DFT results

Cd2Hg3S2Te6Zn3 (C2)
functional: SevenNet-0 (machine-learned potential)
bulk modulus: 38 GPa